Calculated properties

When the (01-1) face of triclinic Mn4Al11 is calculated with DFT-r2SCAN, the work function is 4.4 eV.
When the (001) face of monoclinic intermetallic Ni4Pt5 (C2/m, monoclinic) is calculated with DFT-r2SCAN, the surface energy is 2.1 J/m2.
When orthorhombic intermetallic Fe3Al2Sn4 (Cmcm, orthorhombic) is calculated with DFT-r2SCAN, the formation energy is 0.2 eV/atom.
We ran DFT-r2SCAN on rhombohedral Mg5SeS4 (R-3m, rhombohedral) and found that its net magnetic moment is 0.0 μB/atom.